First-principles data

With LAK on r²SCAN geometries, we obtain for InGaZnO4 (R3m) with Sn on 6.25% of the In sites (7.7×10²⁰ cm⁻³) (crystal with Ga and Zn in separate layers, periodic array of neutral dopants, at the undoped r2SCAN lattice, no spin-orbit coupling) (remark: the same calculation in HSE06 missed its lab check) a rise of the absorption edge (undoped host with as many electrons in rigid bands) of 0.979 eV, an optical effective mass (undoped host with as many electrons in rigid bands) of 0.394 m_e and a unscreened plasma energy (undoped host with as many electrons in rigid bands) of 1.64 eV.
Calculations on InP (F-43m) with Mg on 1.56% of the In sites (3.1×10²⁰ cm⁻³) (periodic array of neutral dopants, at the undoped r2SCAN+rVV10 lattice, no spin-orbit coupling) with LAK on r²SCAN geometries (remark: the same calculation in HSE06 missed its lab check) yield a rise of the absorption edge of 0.219 eV, an optical effective mass of the holes of 0.553 m_e and a unscreened plasma energy of 0.874 eV.
Calculations on ZnO (space group P63mc) doped with 1.2×10²¹ cm⁻³ F (2.78% of the O sublattice) (periodically doped with neutral impurities, r2SCAN cell parameters from before doping, excluding SOC) with TASK on r²SCAN geometries (remark: the same calculation in HSE06 missed its lab check) yield a rise of the absorption edge (undoped host with as many electrons in rigid bands) of 1.281 eV, an optical effective mass (undoped host with as many electrons in rigid bands) of 0.460 m_e and a unscreened plasma energy (undoped host with as many electrons in rigid bands) of 1.88 eV.
Calculations on Ge (Fd-3m) substitutionally doped with 1.4×10²¹ cm⁻³ In (3.12 at.%) (periodic arrangement of neutral dopant atoms, undoped bulk r2SCAN cell dimensions, without spin-orbit coupling, E_CBM evaluated at L) with r2SCAN (remark: the same calculation in HSE06 missed its lab check) yield a rise of the absorption edge (undoped host with as many holes in rigid bands) of 0.923 eV, an optical effective mass (undoped host with as many holes in rigid bands) of 0.316 m_e and a unscreened plasma energy (undoped host with as many holes in rigid bands) of 2.44 eV.
With LAK on r²SCAN geometries, we obtain for rhombohedral InGaZnO4 (R3m) with Hf substituting for 11.1% of the Zn (1.4×10²¹ dopants per cm³) (gallium and zinc occupying different crystal layers, neutral dopant superlattice, r2SCAN cell parameters of the undoped host, SOC excluded) (remark: the same calculation in HSE06 missed its lab check) a rise of the absorption edge (undoped host with as many electrons in rigid bands) of 1.854 eV, an optical effective mass (undoped host with as many electrons in rigid bands) of 0.627 m_e and a unscreened plasma energy (undoped host with as many electrons in rigid bands) of 2.45 eV.
Calculations on Ia-3 In2O3 with 9.5×10²⁰ Sn atoms/cm³ occupying 3.12% of the In positions (neutral dopant in a periodic supercell, site coordinated by 6 O, undoped r2SCAN lattice parameters, site symmetry -3, without SOC) with TASK on r²SCAN geometries (remark: the same calculation in HSE06 missed its lab check; another form is close in energy, and other methods may prefer it) yield a rise of the absorption edge (undoped host with as many electrons in rigid bands) of 1.128 eV, an optical effective mass (undoped host with as many electrons in rigid bands) of 0.397 m_e and a unscreened plasma energy (undoped host with as many electrons in rigid bands) of 1.82 eV.
Calculations on bulk GaAs (F-43m) in which 3.12% of the gallium sites are occupied by tin (impurity density 6.9×10²⁰ cm⁻³) (periodically doped with neutral impurities, r2SCAN cell parameters from before doping, excluding SOC) with HSE06 on r²SCAN geometries (remark: this method missed its lab check) yield a rise of the absorption edge (undoped host with as many electrons in rigid bands) of 0.795 eV, an optical effective mass (undoped host with as many electrons in rigid bands) of 0.196 m_e and a unscreened plasma energy (undoped host with as many electrons in rigid bands) of 2.20 eV.
Calculations on β-Ga2O3 (C2/m) with F on 1.67% of the O sites (9.5×10²⁰ cm⁻³) (periodic array of neutral dopants, site beside 3 Ga (1 of them tetrahedral), at the undoped r2SCAN lattice, site symmetry m, no spin-orbit coupling) with LAK on r²SCAN geometries (remark: the same calculation in HSE06 missed its lab check; another form is close in energy, and other methods may prefer it) yield a rise of the absorption edge (undoped host with as many electrons in rigid bands) of 1.027 eV, an optical effective mass (undoped host with as many electrons in rigid bands) of 0.427 m_e and a unscreened plasma energy (undoped host with as many electrons in rigid bands) of 1.75 eV.
With HSE06 on r²SCAN geometries, we obtain for β-Ga2O3 (C2/m) containing Hf_Ga defects at 9.5×10²⁰ cm⁻³ (2.5% of all Ga sites) (ordered array of neutral impurities, 6 nearest-neighbor O, pure host's r2SCAN lattice, spin-orbit coupling neglected) (remark: this method missed its lab check) a rise of the absorption edge (undoped host with as many electrons in rigid bands) of 1.058 eV, an optical effective mass (undoped host with as many electrons in rigid bands) of 0.413 m_e and a unscreened plasma energy (undoped host with as many electrons in rigid bands) of 1.78 eV.
With TASK on r²SCAN geometries, we obtain for GaAs (F-43m) with Se on 3.7% of the As sites (8.1×10²⁰ cm⁻³) (periodic array of neutral dopants, at the undoped r2SCAN lattice, no spin-orbit coupling) (remark: the same calculation in HSE06 missed its lab check) a rise of the absorption edge (undoped host with as many electrons in rigid bands) of 0.763 eV, an optical effective mass (undoped host with as many electrons in rigid bands) of 0.214 m_e and a unscreened plasma energy (undoped host with as many electrons in rigid bands) of 2.29 eV.
With HSE06 on r²SCAN geometries, we obtain for β-Ga2O3 (space group C2/m) doped with 3.2×10²¹ cm⁻³ Br (5.56% substitution on the O sublattice) (periodic array of neutral dopants, site beside 3 Ga (1 of them tetrahedral), at the undoped r2SCAN lattice, no spin-orbit coupling) (remark: this method missed its lab check; forms that distort the whole host were lower) a rise of the absorption edge (undoped host with as many electrons in rigid bands) of 1.958 eV, an optical effective mass (undoped host with as many electrons in rigid bands) of 0.564 m_e and a unscreened plasma energy (undoped host with as many electrons in rigid bands) of 2.78 eV.
Calculations on GaAs (F-43m) with C on 6.25% of the As sites (1.4×10²¹ cm⁻³) (periodic array of neutral dopants, at the undoped r2SCAN lattice, no spin-orbit coupling) with r2SCAN (remark: the same calculation in HSE06 missed its lab check) yield a rise of the absorption edge of 0.379 eV, an optical effective mass of the holes of 0.455 m_e and a unscreened plasma energy of 2.04 eV.
Calculations on ZnO (P63mc) with Sb on 6.25% of the Zn sites (2.6×10²¹ cm⁻³) (periodic array of neutral dopants, at the undoped r2SCAN lattice, site symmetry 1, no spin-orbit coupling) with r2SCAN (remark: the same calculation in HSE06 missed its lab check; another form is close in energy, and other methods may prefer it) yield a rise of the absorption edge (undoped host with as many electrons in rigid bands) of 1.998 eV, an optical effective mass (undoped host with as many electrons in rigid bands) of 0.584 m_e and a unscreened plasma energy (undoped host with as many electrons in rigid bands) of 2.50 eV.
With HSE06 on r²SCAN geometries, we obtain for the F-43m phase of InP with Si-for-In substitution at 6.25% of the In positions (doping level 1.2×10²¹ cm⁻³) (neutral dopant repeated periodically, cell clamped at the dopant-free r2SCAN+rVV10 lattice, SO coupling ignored) (remark: this method missed its lab check; the sampled k-points may miss some valleys) a rise of the absorption edge (undoped host with as many electrons in jellium) of 1.182 eV, an optical effective mass (undoped host with as many electrons in jellium) of 0.290 m_e and a unscreened plasma energy (undoped host with as many electrons in jellium) of 2.41 eV.
With LAK on r²SCAN geometries, we obtain for GaAs (F-43m) with Ge on 3.12% of the As sites (6.9×10²⁰ cm⁻³) (periodic array of neutral dopants, at the undoped r2SCAN lattice, no spin-orbit coupling) (remark: the same calculation in HSE06 missed its lab check) a rise of the absorption edge (undoped host with as many holes in rigid bands) of 0.415 eV, an optical effective mass (undoped host with as many holes in rigid bands) of 0.426 m_e and a unscreened plasma energy (undoped host with as many holes in rigid bands) of 1.49 eV.
With LAK on r²SCAN geometries, we obtain for GaAs (F-43m) with Mg on 1.56% of the Ga sites (3.4×10²⁰ cm⁻³) (periodic array of neutral dopants, at the undoped r2SCAN lattice, no spin-orbit coupling) (remark: the same calculation in HSE06 missed its lab check) a rise of the absorption edge (undoped host with as many holes in rigid bands) of 0.281 eV, an optical effective mass (undoped host with as many holes in rigid bands) of 0.410 m_e and a unscreened plasma energy (undoped host with as many holes in rigid bands) of 1.07 eV.
With TASK on r²SCAN geometries, we obtain for ZnO (space group P63mc) doped with 2.6×10²¹ cm⁻³ Zr (6.25% of the Zn sublattice) (periodically doped with neutral impurities, r2SCAN cell parameters from before doping, excluding SOC) (remark: the same calculation in HSE06 missed its lab check) a rise of the absorption edge (undoped host with as many electrons in rigid bands) of 2.733 eV, an optical effective mass (undoped host with as many electrons in rigid bands) of 0.668 m_e and a unscreened plasma energy (undoped host with as many electrons in rigid bands) of 3.31 eV.
With LAK on r²SCAN geometries, we obtain for Ia-3 In2O3 with 9.5×10²⁰ Zr atoms/cm³ occupying 3.12% of the In positions (neutral dopant in a periodic supercell, site coordinated by 6 O, undoped r2SCAN lattice parameters, site symmetry 2, without SOC) (remark: the same calculation in HSE06 missed its lab check; another form is close in energy, and other methods may prefer it) a rise of the absorption edge (undoped host with as many electrons in rigid bands) of 1.184 eV, an optical effective mass (undoped host with as many electrons in rigid bands) of 0.392 m_e and a unscreened plasma energy (undoped host with as many electrons in rigid bands) of 1.83 eV.
Calculations on Ge (Fd-3m) with Tl on 1.56% of the Ge sites (6.8×10²⁰ cm⁻³) (periodic array of neutral dopants, at the undoped r2SCAN lattice, no spin-orbit coupling, conduction band edge taken at L) with r2SCAN (remark: the same calculation in HSE06 missed its lab check) yield a rise of the absorption edge (undoped host with as many holes in rigid bands) of 0.637 eV, an optical effective mass (undoped host with as many holes in rigid bands) of 0.287 m_e and a unscreened plasma energy (undoped host with as many holes in rigid bands) of 1.81 eV.
Calculations on rhombohedral InGaZnO4 (R3m) with Nb substituting for 25% of the In (3.1×10²¹ dopants per cm³) (crystal with Ga and Zn in separate layers, periodic array of neutral dopants, at the undoped r2SCAN lattice, site symmetry 3m, no spin-orbit coupling) with TASK on r²SCAN geometries (remark: the same calculation in HSE06 missed its lab check; another form is close in energy, and other methods may prefer it; dopant states pin the Fermi level, so the carrier count is an estimate) yield a rise of the absorption edge (undoped host with as many electrons in rigid bands) of 0.922 eV, an optical effective mass (undoped host with as many electrons in rigid bands) of 0.402 m_e and a unscreened plasma energy (undoped host with as many electrons in rigid bands) of 1.62 eV.
With LAK on r²SCAN geometries, we obtain for ZnO (space group P63mc) doped with 1.2×10²¹ cm⁻³ La (2.78% of the Zn sublattice) (periodically doped with neutral impurities, r2SCAN cell parameters from before doping, excluding SOC) (remark: the same calculation in HSE06 missed its lab check) a rise of the absorption edge (undoped host with as many electrons in rigid bands) of 1.319 eV, an optical effective mass (undoped host with as many electrons in rigid bands) of 0.469 m_e and a unscreened plasma energy (undoped host with as many electrons in rigid bands) of 1.86 eV.
Calculations on β-Ga2O3 (space group C2/m) doped with 3.2×10²¹ cm⁻³ F (5.56% substitution on the O sublattice) (neutral dopants periodically arranged on C_s sites adjoining 3 Ga (including 1 tetrahedral), undoped lattice constants from r2SCAN, SOC omitted) with r2SCAN (remark: the same calculation in HSE06 missed its lab check; another form is close in energy, and other methods may prefer it) yield a rise of the absorption edge (undoped host with as many electrons in rigid bands) of 1.910 eV, an optical effective mass (undoped host with as many electrons in rigid bands) of 0.593 m_e and a unscreened plasma energy (undoped host with as many electrons in rigid bands) of 2.72 eV.
Calculations on arsenic-doped germanium (Fd-3m) with a substitutional dopant concentration of 6.8×10²⁰ cm⁻³ (1.56 at.%) (periodic arrangement of neutral dopant atoms, undoped bulk r2SCAN cell dimensions, without spin-orbit coupling, E_CBM evaluated at L) with r2SCAN (remark: the same calculation in HSE06 missed its lab check) yield a rise of the absorption edge (undoped host with as many electrons in rigid bands) of 0.504 eV, an optical effective mass (undoped host with as many electrons in rigid bands) of 0.167 m_e and a unscreened plasma energy (undoped host with as many electrons in rigid bands) of 2.37 eV.
Calculations on Ge (Fd-3m) with B on 1.85% of the Ge sites (8.1×10²⁰ cm⁻³) (periodic array of neutral dopants, at the undoped r2SCAN lattice, no spin-orbit coupling, conduction band edge taken at L) with TASK on r²SCAN geometries (remark: the same calculation in HSE06 missed its lab check) yield a rise of the absorption edge of 0.684 eV, an optical effective mass of the holes of 0.276 m_e and a unscreened plasma energy of 2.01 eV.
Calculations on P6_3mc ZnO with a substitutional Hf_Zn concentration of 8.8×10²⁰ cm⁻³ (2.08% of Zn sites) (periodically doped with neutral impurities, r2SCAN cell parameters from before doping, excluding SOC) with LAK on r²SCAN geometries (remark: the same calculation in HSE06 missed its lab check) yield a rise of the absorption edge (undoped host with as many electrons in rigid bands) of 1.615 eV, an optical effective mass (undoped host with as many electrons in rigid bands) of 0.520 m_e and a unscreened plasma energy (undoped host with as many electrons in rigid bands) of 2.16 eV.
Calculations on F-doped SnO2 (P42/mnm, 1.04% of O sites substituted, 5.7×10²⁰ cm⁻³) (periodically doped with neutral impurities, r2SCAN cell parameters from before doping, excluding SOC) with r2SCAN (remark: the same calculation in HSE06 missed its lab check) yield a rise of the absorption edge (undoped host with as many electrons in rigid bands) of 1.027 eV, an optical effective mass (undoped host with as many electrons in rigid bands) of 0.344 m_e and a unscreened plasma energy (undoped host with as many electrons in rigid bands) of 1.52 eV.
Calculations on β-Ga2O3 (C2/m) with Ti on 8.33% of the Ga sites (3.2×10²¹ cm⁻³) (periodic array of neutral dopants, site beside 6 O, at the undoped r2SCAN lattice, no spin-orbit coupling) with r2SCAN (remark: the same calculation in HSE06 missed its lab check; dopant states pin the Fermi level, so the carrier count is an estimate) yield a rise of the absorption edge (undoped host with as many electrons in rigid bands) of 0.277 eV, an optical effective mass (undoped host with as many electrons in rigid bands) of 0.298 m_e and a unscreened plasma energy (undoped host with as many electrons in rigid bands) of 0.663 eV.
Calculations on the F-43m phase of InP with Ge-for-P substitution at 6.25% of the P positions (doping level 1.2×10²¹ cm⁻³) (neutral dopant repeated periodically, cell clamped at the dopant-free r2SCAN+rVV10 lattice, SO coupling ignored) with HSE06 on r²SCAN geometries (remark: this method missed its lab check) yield a rise of the absorption edge (undoped host with as many holes in rigid bands) of 0.536 eV, an optical effective mass (undoped host with as many holes in rigid bands) of 0.522 m_e and a unscreened plasma energy (undoped host with as many holes in rigid bands) of 1.80 eV.
Calculations on In2O3 (Ia-3) with Ge on 6.25% of the In sites (1.9×10²¹ cm⁻³) (periodic array of neutral dopants, site beside 6 O, at the undoped r2SCAN lattice, site symmetry -3, no spin-orbit coupling) with TASK on r²SCAN geometries (remark: the same calculation in HSE06 missed its lab check; another form is close in energy, and other methods may prefer it) yield a rise of the absorption edge (undoped host with as many electrons in rigid bands) of 1.623 eV, an optical effective mass (undoped host with as many electrons in rigid bands) of 0.461 m_e and a unscreened plasma energy (undoped host with as many electrons in rigid bands) of 2.39 eV.
With TASK on r²SCAN geometries, we obtain for GaN (P63mc) with Be on 1.39% of the Ga sites (6.1×10²⁰ cm⁻³) (periodic array of neutral dopants, at the undoped r2SCAN lattice, no spin-orbit coupling) (remark: the same calculation in HSE06 missed its lab check) a rise of the absorption edge (undoped host with as many holes in rigid bands) of 0.176 eV, an optical effective mass (undoped host with as many holes in rigid bands) of 1.43 m_e and a unscreened plasma energy (undoped host with as many holes in rigid bands) of 0.767 eV.